Task: estimate the harmonic transition-state theory on optB88-vdW//rev-vdW-DF2 result for the reaction SiClI3* → SiI3* + Cl* on Si-terminated tetragonal WSi2(112) (remark: the same calculation in rev-vdW-DF2 missed its lab check on barriers).
Answer: common logarithm of the rate constant of the back reaction in s⁻¹ per site, at 300 °C and unit coverages -0.9 and log10 of the reaction probability per gas-surface collision at 300 °C 0.0